Relaxed structures from a DFT study of Ti on B's site in BN (F-43m)

They can include metastable forms and reference structures, such as a clean host or a free molecule. Learned potentials proposed many of the starting structures, and made any amorphous part.

A periodic cell (B127N128Ti, charge +1), relaxed in HSE06:
256
Lattice="-7.1926 7.1926 7.1926 7.1926 -7.1926 7.1926 7.1926 7.1926 -7.1926" pbc="T T T"
B 7.2 5.34 -5.34
B 5.34 7.2 -5.34
N 4.495 4.495 -4.495
N 8.096 4.464 -4.464
N 6.293 6.293 -4.489
N 4.464 8.096 -4.464
B 3.597 3.597 -3.597
B 7.192 3.579 -3.579
B 5.389 5.389 -3.586
B 3.579 7.192 -3.579
N 4.502 2.701 -2.7
N 8.09 2.689 -2.689
N 2.7 4.502 -2.7
N 6.294 4.494 -2.693
N 4.494 6.294 -2.693
N 2.689 8.091 -2.689
B 3.615 1.806 -1.806
B 7.192 1.794 -1.794
B 10.779 1.804 -1.803
B 1.806 3.615 -1.806
B 5.398 3.598 -1.795
B 8.988 3.594 -1.794
B 3.598 5.398 -1.795
B 7.192 5.394 -1.794
B 1.794 7.192 -1.794
B 5.394 7.192 -1.794
B 3.594 8.988 -1.794
B 1.803 10.779 -1.803
N 1.04 1.04 -1.04
N 4.498 0.9 -0.9
N 8.091 0.898 -0.897
N 11.682 0.9 -0.899
N 2.729 2.729 -0.903
N 6.294 2.697 -0.898
N 9.886 2.699 -0.899
N 0.9 4.498 -0.9
N 4.504 4.504 -0.898
N 8.09 4.496 -0.898
N 2.697 6.294 -0.898
N 6.295 6.295 -0.898
N 0.897 8.091 -0.897
N 4.496 8.091 -0.898
N 2.699 9.886 -0.899
N 0.899 11.682 -0.899
Ti 0 0 0
B 3.608 0 0
B 7.192 0 0
B 10.777 0 0
B 5.398 1.799 0.001
B 8.987 1.799 0
B 1.852 1.852 -0.007
B 0 3.608 0
B 3.614 3.614 0
B 7.192 3.596 0
B 1.799 5.398 0.001
B 5.399 5.399 0
B 0 7.193 0
B 3.596 7.193 0
B 1.799 8.987 0
B 0 10.777 0
N 4.498 -0.9 0.901
N 8.091 -0.897 0.898
N 11.682 -0.899 0.9
N 2.703 0.9 0.9
N 6.294 0.898 0.898
N 9.887 0.9 0.901
N 0.899 2.703 0.9
N 4.499 2.699 0.899
N 8.091 2.697 0.898
N -0.9 4.498 0.901
N 2.699 4.499 0.899
N 6.295 4.496 0.899
N 0.897 6.294 0.898
N 4.496 6.295 0.899
N -0.898 8.091 0.898
N 2.697 8.091 0.898
N 0.9 9.887 0.901
N -0.9 11.682 0.9
N 1.04 -1.04 1.04
N -1.04 1.04 1.04
B 3.615 -1.806 1.806
B 7.192 -1.794 1.794
B 10.779 -1.804 1.804
B 5.398 0 1.799
B 8.987 0 1.799
B 3.606 1.804 1.804
B 7.193 1.794 1.794
B 10.77 1.806 1.806
B -1.806 3.615 1.806
B 1.803 3.606 1.804
B 5.397 3.594 1.795
B 8.987 3.598 1.796
B 0 5.398 1.799
B 3.594 5.397 1.795
B 7.193 5.394 1.795
B -1.794 7.192 1.794
B 1.794 7.193 1.794
B 5.394 7.193 1.795
B -0.001 8.987 1.799
B 3.598 8.987 1.796
B -1.804 10.779 1.804
B 1.806 10.77 1.806
B 1.852 -0.008 1.853
B -0.008 1.852 1.853
N 4.502 -2.701 2.701
N 8.09 -2.689 2.689
N 2.729 -0.903 2.729
N 6.294 -0.898 2.697
N 9.886 -0.899 2.699
N 0.899 0.9 2.703
N 4.499 0.899 2.699
N 8.091 0.898 2.697
N -0.903 2.729 2.729
N 2.697 2.698 2.698
N 6.294 2.689 2.689
N 9.883 2.701 2.701
N -2.701 4.502 2.701
N 0.899 4.499 2.699
N 4.492 4.492 2.691
N 8.091 4.494 2.694
N -0.898 6.294 2.697
N 2.689 6.295 2.689
N 6.292 6.292 2.695
N -2.689 8.091 2.689
N 0.898 8.091 2.697
N 4.494 8.091 2.694
N -0.899 9.886 2.699
N 2.7 9.883 2.701
B 3.597 -3.597 3.598
B 7.192 -3.579 3.579
B 1.806 -1.806 3.615
B 5.398 -1.795 3.598
B 8.988 -1.795 3.595
B 0 0 3.608
B 3.614 0 3.614
B 7.192 0 3.597
B -1.806 1.806 3.615
B 1.803 1.804 3.606
B 5.397 1.795 3.595
B 8.987 1.796 3.598
B -3.598 3.597 3.598
B 0 3.614 3.614
B 3.595 3.595 3.595
B 7.193 3.579 3.579
B -1.796 5.398 3.598
B 1.794 5.397 3.595
B 5.386 5.387 3.578
B -3.579 7.192 3.579
B 0 7.193 3.597
B 3.579 7.193 3.579
B -1.795 8.988 3.595
B 1.795 8.987 3.598
N 4.495 -4.495 4.495
N 8.096 -4.464 4.464
N 2.7 -2.701 4.502
N 6.294 -2.694 4.494
N 0.9 -0.9 4.498
N 4.504 -0.898 4.504
N 8.09 -0.899 4.496
N -0.9 0.9 4.498
N 2.699 0.899 4.499
N 6.295 0.899 4.496
N -2.701 2.701 4.502
N 0.899 2.699 4.499
N 4.492 2.691 4.492
N 8.091 2.694 4.494
N -4.495 4.495 4.495
N -0.898 4.504 4.504
N 2.69 4.492 4.492
N 6.289 4.464 4.464
N -2.694 6.294 4.494
N 0.899 6.295 4.496
N 4.464 6.29 4.464
N -4.464 8.096 4.464
N -0.899 8.091 4.496
N 2.693 8.091 4.494
B 7.2 -5.34 5.34
B 7.185 5.34 5.34
B -5.34 7.2 5.34
B 5.34 7.185 5.34
B 5.389 -3.587 5.389
B 3.598 -1.795 5.398
B 7.192 -1.794 5.394
B 1.799 0 5.399
B 5.399 0 5.399
B 0 1.799 5.399
B 3.594 1.795 5.397
B 7.193 1.794 5.394
B -1.796 3.598 5.398
B 1.794 3.594 5.397
B 5.386 3.578 5.387
B -3.587 5.389 5.389
B 0 5.399 5.399
B 3.578 5.387 5.387
B -1.795 7.192 5.394
B 1.794 7.193 5.394
N 6.153 6.153 6.153
N 6.293 -4.489 6.293
N 4.494 -2.694 6.294
N 2.697 -0.898 6.294
N 6.295 -0.898 6.295
N 0.897 0.898 6.294
N 4.496 0.899 6.295
N -0.898 2.697 6.294
N 2.689 2.689 6.295
N 6.292 2.695 6.293
N -2.694 4.494 6.294
N 0.898 4.496 6.295
N 4.464 4.464 6.29
N -4.49 6.293 6.293
N -0.899 6.295 6.295
N 2.694 6.292 6.293
B 5.34 -5.34 7.201
B 3.579 -3.579 7.193
B 1.794 -1.794 7.193
B 5.394 -1.794 7.192
B 0 0 7.193
B 3.596 0 7.193
B -1.794 1.794 7.193
B 1.794 1.794 7.193
B 5.394 1.794 7.193
B -3.579 3.579 7.193
B 0 3.596 7.193
B 3.579 3.579 7.193
B -5.34 5.34 7.201
B 5.34 5.34 7.185
B -1.795 5.394 7.192
B 1.794 5.394 7.193
N 4.464 -4.464 8.096
N 2.689 -2.689 8.091
N 0.897 -0.897 8.091
N 4.496 -0.899 8.091
N -0.898 0.898 8.091
N 2.697 0.898 8.092
N -2.689 2.689 8.091
N 0.898 2.697 8.092
N 4.494 2.694 8.092
N -4.464 4.464 8.096
N -0.899 4.496 8.091
N 2.694 4.494 8.092
B 3.594 -1.795 8.988
B 1.799 0 8.987
B -0.001 1.799 8.987
B 3.598 1.795 8.988
B -1.795 3.594 8.988
B 1.795 3.598 8.988
N 2.699 -0.899 9.887
N 0.9 0.9 9.887
N -0.899 2.699 9.887
N 2.7 2.701 9.884
B 1.803 -1.804 10.779
B 0 0 10.777
B -1.804 1.804 10.779
B 1.806 1.806 10.771
N 0.899 -0.899 11.682
N -0.9 0.9 11.682

A periodic cell (B127N128Ti, net moment 1 μB), relaxed in HSE06:
256
Lattice="-7.1926 7.1926 7.1926 7.1926 -7.1926 7.1926 7.1926 7.1926 -7.1926" pbc="T T T"
B 7.222 5.354 -5.354
N 4.498 4.499 -4.499
N 8.1 4.459 -4.459
N 6.296 6.298 -4.494
B 3.602 3.602 -3.602
B 7.197 3.581 -3.581
B 5.395 5.396 -3.596
B 5.381 9.001 -3.578
N 4.507 2.705 -2.705
N 8.092 2.688 -2.688
N 2.704 4.505 -2.704
N 6.296 4.496 -2.696
N 4.494 6.296 -2.695
N 2.684 8.092 -2.685
B 3.618 1.81 -1.81
B 7.193 1.794 -1.794
B 10.784 1.798 -1.798
B 1.811 3.614 -1.808
B 5.401 3.602 -1.799
B 8.99 3.593 -1.793
B 3.601 5.4 -1.798
B 7.194 5.395 -1.797
B 1.792 7.193 -1.792
B 5.394 7.194 -1.797
B 3.591 8.991 -1.792
B 1.797 10.788 -1.796
N 1.077 1.058 -1.058
N 4.501 0.902 -0.902
N 8.09 0.897 -0.897
N 11.678 0.898 -0.898
N 2.742 2.739 -0.906
N 6.295 2.698 -0.899
N 9.885 2.699 -0.897
N 0.902 4.497 -0.901
N 4.508 4.508 -0.9
N 8.09 4.496 -0.898
N 2.697 6.294 -0.898
N 6.296 6.296 -0.899
N 0.896 8.092 -0.896
N 4.495 8.091 -0.898
N 2.698 9.888 -0.896
N 0.897 11.686 -0.894
Ti 0 0 0.001
B 3.605 0 0
B 7.192 0 0
B 10.78 0 0
B 1.851 1.846 -0.028
B 5.398 1.799 -0.001
B 8.987 1.799 0.001
B 12.534 1.846 0.029
B 0 3.599 0
B 3.616 3.615 -0.004
B 7.192 3.597 0
B 10.768 3.615 0.004
B 1.798 5.395 -0.001
B 5.4 5.4 -0.001
B 0 7.192 0
B 3.596 7.192 0
B 1.798 8.99 0.001
B 0 10.786 0
N 4.501 -0.902 0.902
N 8.09 -0.897 0.897
N 11.678 -0.898 0.898
N 2.707 0.898 0.898
N 6.294 0.897 0.897
N 9.884 0.902 0.902
N 0.896 2.699 0.895
N 4.5 2.699 0.897
N 8.09 2.698 0.899
N 11.643 2.739 0.907
N -0.902 4.497 0.901
N 2.698 4.497 0.897
N 6.294 4.496 0.899
N 0.896 6.293 0.896
N 4.495 6.294 0.898
N -0.897 8.092 0.896
N 2.697 8.091 0.898
N 0.902 9.888 0.901
N 1.077 -1.059 1.059
N 13.308 1.058 1.059
B 3.618 -1.81 1.81
B 7.193 -1.795 1.795
B 10.784 -1.798 1.798
B 1.851 -0.029 1.847
B 5.398 -0.001 1.799
B 8.987 0.001 1.799
B 12.534 0.028 1.847
B -0.03 1.839 1.839
B 3.601 1.798 1.798
B 7.191 1.794 1.795
B 10.767 1.81 1.81
B 1.797 3.597 1.797
B 5.395 3.593 1.793
B 8.984 3.602 1.799
B -0.002 5.395 1.798
B 3.591 5.394 1.793
B 7.191 5.395 1.798
B -1.793 7.193 1.793
B 1.792 7.191 1.793
B 5.394 7.191 1.797
B 0.001 8.99 1.798
B 3.601 8.985 1.799
B -1.798 10.788 1.797
B 1.811 10.771 1.808
N 4.507 -2.705 2.705
N 8.092 -2.688 2.688
N 2.742 -0.907 2.739
N 6.295 -0.899 2.698
N 9.885 -0.897 2.699
N 0.896 0.894 2.699
N 4.5 0.897 2.699
N 8.09 0.899 2.698
N 11.643 0.906 2.739
N -0.908 2.733 2.733
N 2.694 2.693 2.694
N 6.293 2.688 2.688
N 9.877 2.705 2.705
N -2.704 4.505 2.704
N 0.896 4.496 2.697
N 4.488 4.489 2.687
N 8.088 4.496 2.696
N -0.898 6.294 2.696
N 2.684 6.293 2.685
N 6.29 6.291 2.695
N -2.685 8.092 2.685
N 0.898 8.091 2.696
N 4.494 8.089 2.695
N -0.896 9.889 2.697
N 2.704 9.88 2.704
B 3.602 -3.602 3.602
B 7.197 -3.581 3.581
B 1.811 -1.808 3.614
B 5.401 -1.799 3.602
B 8.99 -1.793 3.593
B 0 0 3.599
B 3.616 -0.004 3.615
B 7.192 0 3.598
B 10.768 0.004 3.615
B 1.797 1.796 3.597
B 5.395 1.793 3.593
B 8.984 1.799 3.602
B -3.602 3.602 3.602
B -0.005 3.611 3.612
B 3.59 3.591 3.591
B 7.188 3.581 3.581
B -1.798 5.399 3.6
B 1.791 5.393 3.591
B 5.381 5.384 3.579
B -3.576 7.196 3.578
B 0 7.192 3.595
B 3.576 7.188 3.578
B -1.792 8.992 3.591
B 1.797 8.986 3.6
N 4.498 -4.499 4.499
N 8.1 -4.46 4.46
N 2.704 -2.704 4.506
N 6.296 -2.696 4.496
N 0.902 -0.901 4.498
N 4.508 -0.9 4.508
N 8.09 -0.899 4.497
N -0.902 0.901 4.498
N 2.698 0.896 4.498
N 6.294 0.898 4.497
N -2.704 2.704 4.506
N 0.896 2.696 4.497
N 4.488 2.687 4.489
N 8.088 2.696 4.496
N -4.498 4.499 4.499
N -0.899 4.505 4.505
N 2.685 4.488 4.488
N 6.285 4.459 4.46
N -2.692 6.295 4.494
N 0.897 6.293 4.495
N 4.45 6.286 4.454
N -4.451 8.099 4.454
N -0.898 8.091 4.495
N 2.692 8.09 4.494
N 6.296 8.087 4.494
B -5.342 7.221 5.346
B 5.341 7.164 5.346
B 7.222 -5.354 5.354
B 5.395 -3.596 5.396
B 3.601 -1.798 5.4
B 7.194 -1.798 5.395
B 1.798 -0.001 5.396
B 5.4 -0.001 5.4
B -0.002 1.797 5.395
B 3.591 1.792 5.394
B 7.191 1.797 5.395
B -1.798 3.6 5.4
B 1.791 3.59 5.394
B 5.381 3.578 5.385
B -3.591 5.395 5.395
B -0.001 5.398 5.398
B 3.574 5.382 5.383
B 7.163 5.354 5.354
B -1.795 7.194 5.394
B 1.795 7.191 5.394
N 6.115 6.134 6.134
N 6.296 -4.494 6.298
N 4.494 -2.695 6.296
N 2.697 -0.898 6.295
N 6.296 -0.899 6.297
N 0.896 0.896 6.294
N 4.495 0.898 6.294
N -0.898 2.696 6.294
N 2.684 2.685 6.293
N 6.29 2.695 6.292
N -2.692 4.494 6.296
N 0.897 4.494 6.294
N 4.45 4.453 6.286
N -4.485 6.295 6.295
N -0.898 6.295 6.296
N 2.691 6.29 6.291
B 1.792 -1.793 7.194
B 5.394 -1.797 7.194
B 0 0 7.193
B 3.596 0 7.193
B -1.793 1.792 7.194
B 1.792 1.792 7.192
B 5.394 1.797 7.192
B -3.576 3.577 7.197
B 0 3.595 7.193
B 3.576 3.577 7.189
B -5.342 5.346 7.221
B 5.341 5.346 7.164
B -1.795 5.393 7.194
B 1.795 5.393 7.192
N 2.684 -2.685 8.093
N 0.896 -0.896 8.092
N 4.495 -0.898 8.091
N -0.897 0.896 8.092
N 2.697 0.898 8.091
N -2.685 2.685 8.093
N 0.898 2.696 8.091
N 4.494 2.695 8.089
N -4.451 4.453 8.099
N -0.898 4.494 8.092
N 2.692 4.494 8.09
N 6.296 4.494 8.087
B 5.381 -3.579 9.001
B 3.591 -1.793 8.991
B 1.798 0.001 8.99
B 0.001 1.797 8.99
B 3.601 1.798 8.985
B -1.792 3.59 8.992
B 1.797 3.6 8.986
N 2.698 -0.897 9.888
N 0.902 0.901 9.888
N -0.896 2.696 9.889
N 2.704 2.704 9.88
B 1.797 -1.797 10.788
B 0 0 10.786
B -1.798 1.796 10.788
B 1.811 1.808 10.771
N 0.896 -0.895 11.687

A periodic cell (B127N128Ti, charge -1, net moment 2 μB), relaxed in HSE06:
256
Lattice="-7.1926 7.1926 7.1926 7.1926 -7.1926 7.1926 7.1926 7.1926 -7.1926" pbc="T T T"
B 7.237 5.354 -5.354
B 5.354 7.237 -5.354
N 4.501 4.502 -4.502
N 6.299 6.299 -4.492
N 8.102 4.446 -4.446
N 4.445 8.103 -4.446
B 3.606 3.606 -3.606
B 7.2 3.577 -3.577
B 5.401 5.401 -3.6
B 3.577 7.201 -3.577
N 4.51 2.707 -2.707
N 8.093 2.683 -2.682
N 2.707 4.51 -2.707
N 6.298 4.496 -2.695
N 4.495 6.298 -2.695
N 2.682 8.093 -2.682
B 3.615 1.813 -1.813
B 7.194 1.792 -1.792
B 10.793 1.792 -1.791
B 1.812 3.616 -1.813
B 5.402 3.603 -1.801
B 8.993 3.589 -1.79
B 3.603 5.402 -1.801
B 7.195 5.395 -1.798
B 1.792 7.195 -1.792
B 5.394 7.195 -1.798
B 3.589 8.993 -1.79
B 1.791 10.793 -1.791
N 1.087 1.088 -1.088
N 4.499 0.903 -0.903
N 8.091 0.896 -0.896
N 11.684 0.894 -0.894
N 2.746 2.747 -0.91
N 6.295 2.697 -0.899
N 9.887 2.697 -0.894
N 0.903 4.5 -0.903
N 4.51 4.51 -0.901
N 8.091 4.495 -0.897
N 2.697 6.295 -0.899
N 6.296 6.297 -0.899
N 0.896 8.092 -0.896
N 4.495 8.092 -0.897
N 2.697 9.887 -0.894
N 0.893 11.685 -0.894
Ti 0 0 0
B 3.593 0 0
B 7.192 0 0
B 10.791 0 0
B 1.838 1.838 -0.044
B 5.394 1.798 -0.003
B 8.991 1.798 0.003
B 0 3.594 0
B 3.615 3.615 -0.008
B 7.192 3.596 0
B 1.797 5.394 -0.003
B 5.4 5.4 -0.002
B 0 7.193 0
B 3.596 7.193 0
B 1.797 8.991 0.003
B 0 10.791 0
N 4.499 -0.903 0.903
N 8.091 -0.896 0.896
N 11.684 -0.894 0.894
N 2.7 0.894 0.894
N 6.293 0.896 0.896
N 9.885 0.903 0.903
N 0.893 2.701 0.894
N 4.498 2.697 0.895
N 8.09 2.697 0.899
N -0.903 4.5 0.903
N 2.697 4.498 0.895
N 6.293 4.495 0.898
N 0.896 6.294 0.896
N 4.495 6.294 0.898
N -0.896 8.092 0.896
N 2.697 8.09 0.899
N 0.903 9.886 0.903
N -0.894 11.685 0.894
N 1.087 -1.088 1.088
N -1.088 1.088 1.088
B 3.615 -1.813 1.813
B 7.194 -1.792 1.793
B 10.793 -1.792 1.792
B 1.838 -0.044 1.838
B 5.394 -0.003 1.798
B 8.991 0.003 1.798
B -0.045 1.838 1.838
B 3.592 1.792 1.792
B 7.19 1.792 1.793
B 10.769 1.813 1.813
B -1.813 3.616 1.813
B 1.791 3.592 1.792
B 5.392 3.589 1.791
B 8.983 3.603 1.801
B -0.003 5.394 1.798
B 3.589 5.392 1.791
B 7.19 5.395 1.799
B -1.793 7.195 1.793
B 1.792 7.191 1.793
B 5.394 7.19 1.799
B 0.002 8.991 1.798
B 3.603 8.983 1.801
B -1.792 10.793 1.792
B 1.812 10.77 1.813
N 4.51 -2.707 2.708
N 8.093 -2.683 2.683
N 2.746 -0.91 2.747
N 6.295 -0.899 2.698
N 9.887 -0.894 2.697
N 0.893 0.894 2.701
N 4.498 0.894 2.697
N 8.09 0.899 2.698
N -0.91 2.747 2.747
N 2.69 2.691 2.691
N 6.292 2.683 2.683
N 9.875 2.707 2.708
N -2.708 4.51 2.708
N 0.894 4.498 2.697
N 4.485 4.485 2.683
N 8.087 4.496 2.695
N -0.899 6.295 2.698
N 2.682 6.292 2.683
N 6.289 6.29 2.693
N -2.683 8.093 2.683
N 0.899 8.09 2.698
N 4.495 8.087 2.695
N -0.895 9.887 2.697
N 2.707 9.875 2.708
B 3.606 -3.606 3.606
B 7.2 -3.577 3.578
B 1.812 -1.813 3.616
B 5.402 -1.801 3.603
B 8.993 -1.79 3.589
B 0 0 3.594
B 3.615 -0.008 3.615
B 7.192 0 3.596
B -1.813 1.813 3.616
B 1.791 1.792 3.592
B 5.392 1.79 3.589
B 8.983 1.801 3.603
B -3.606 3.606 3.606
B -0.008 3.615 3.615
B 3.586 3.587 3.587
B 7.184 3.577 3.578
B -1.801 5.402 3.603
B 1.79 5.392 3.589
B 5.379 5.38 3.577
B -3.578 7.201 3.578
B 0 7.193 3.596
B 3.577 7.185 3.578
B -1.791 8.993 3.589
B 1.8 8.983 3.603
N 8.102 -4.446 4.446
N 6.282 4.446 4.446
N 4.445 6.283 4.446
N -4.446 8.103 4.446
N 4.501 -4.502 4.502
N 2.707 -2.707 4.51
N 6.298 -2.695 4.496
N 0.903 -0.903 4.5
N 4.51 -0.901 4.51
N 8.091 -0.897 4.495
N -0.903 0.903 4.5
N 2.697 0.894 4.498
N 6.293 0.897 4.495
N -2.708 2.707 4.51
N 0.894 2.697 4.498
N 4.485 2.683 4.485
N 8.087 2.695 4.496
N -4.502 4.502 4.502
N -0.901 4.51 4.51
N 2.682 4.485 4.485
N -2.695 6.298 4.496
N 0.897 6.294 4.495
N -0.898 8.092 4.495
N 2.694 8.087 4.496
B 7.237 -5.354 5.355
B 5.401 -3.601 5.401
B 3.603 -1.801 5.402
B 7.195 -1.798 5.395
B 1.797 -0.003 5.394
B 5.4 -0.002 5.4
B -0.003 1.798 5.394
B 3.589 1.79 5.392
B 7.19 1.798 5.395
B -1.801 3.603 5.402
B 1.79 3.589 5.392
B 5.379 3.577 5.38
B -3.601 5.401 5.401
B -0.002 5.4 5.4
B 3.577 5.38 5.38
B 7.148 5.354 5.355
B 5.354 7.148 5.355
B -5.355 7.237 5.355
B -1.799 7.195 5.395
B 1.798 7.19 5.395
N 6.105 6.105 6.105
N 6.299 -4.492 6.299
N 4.495 -2.695 6.298
N 2.697 -0.899 6.295
N 6.296 -0.899 6.297
N 0.896 0.896 6.294
N 4.495 0.897 6.294
N -0.899 2.697 6.295
N 2.682 2.683 6.292
N 6.289 2.693 6.29
N 4.445 4.446 6.283
N -2.695 4.496 6.298
N 0.897 4.495 6.294
N -4.492 6.299 6.299
N -0.899 6.297 6.297
N 2.693 6.29 6.29
B 5.354 5.354 7.148
B 5.354 -5.354 7.237
B 3.577 -3.577 7.201
B 1.792 -1.792 7.195
B 5.394 -1.798 7.196
B 0 0 7.193
B 3.596 0 7.193
B -1.793 1.792 7.195
B 1.792 1.792 7.191
B 5.394 1.798 7.19
B -3.578 3.577 7.201
B 0 3.596 7.193
B 3.577 3.577 7.185
B -5.355 5.354 7.237
B -1.799 5.395 7.196
B 1.798 5.395 7.19
N 4.445 -4.446 8.103
N 2.682 -2.683 8.094
N 0.896 -0.896 8.092
N 4.495 -0.897 8.092
N -0.896 0.896 8.092
N 2.697 0.899 8.09
N -2.683 2.683 8.094
N 0.899 2.697 8.09
N 4.495 2.695 8.087
N -4.446 4.446 8.103
N -0.898 4.495 8.092
N 2.694 4.496 8.087
B 3.589 -1.79 8.994
B 1.797 0.003 8.991
B 0.002 1.798 8.991
B 3.603 1.801 8.983
B -1.791 3.589 8.994
B 1.8 3.603 8.983
N 2.697 -0.894 9.888
N 0.903 0.903 9.886
N -0.895 2.697 9.888
N 2.707 2.707 9.875
B 1.791 -1.792 10.793
B 0 0 10.792
B -1.792 1.792 10.793
B 1.812 1.813 10.77
N 0.893 -0.894 11.685
N -0.894 0.894 11.685
